| formula | system | theory | remark | ⁷¹Ga QCC (C_Q) [MHz] | EFG asymmetry parameter η |
|---|---|---|---|---|---|
| amorphous Ga-Zn oxide (Ga:Zn = 2:1) | Ga atom (bonded to 4 O; 3.38 Å from the defect) at an O vacancy holding two H (charge 0; as two H on metals; the missing O was bonded to 3 Ga; nearest metals Ga at 1.6 Å, Ga at 2.2 Å, Ga at 3.1 Å, Zn at 3.2 Å and Ga at 3.3 Å) | r2SCAN meta-GGA | such values missed their lab check; a learned potential made the glass | -13.3 | 0.82 |